Calculated properties

a mean-field microkinetic model on r2SCAN+rVV10//rev-vdW-DF2 (worse than guessing on published processes) predicts that thermal ALD of rhodium on Rh(111) with [RhCl(CO)2]2 as the precursor and (CH3)2NNH2 as the co-reactant (doses: 10 Pa for 2 s then 100 Pa for 10 s, with 5 s purges) (remark: this model missed its lab check; the model has no sink for the precursor's carbon, so any that stays limits growth; the slab's lower magnetic state isn't used; unlimited, CVD-like growth from an endless supply of gas, with solid C favoured) has a net Rh growth per cycle (400 °C) of 13 atoms/nm².